formula & symmetry & system & theory & result \\
\hline
NiSiAs & F-43m & (110) face, 7.9 Å thick film & revPBE & calculated Eg 0.0 eV \\
In4Ga3P6As & Cm & Si at the P position (Si_{P}) (site 5 of 6), 1-in-12 replacement & r2SCAN meta-GGA & lattice parameter a 17.82 Å; unit-cell parameter b 4.061 Å; c-axis lattice parameter 9.948 Å; mean dopant–neighbour distance over the 4 closest atoms 2.488 Å; volumetric strain based on volume per atom 0.528 % \\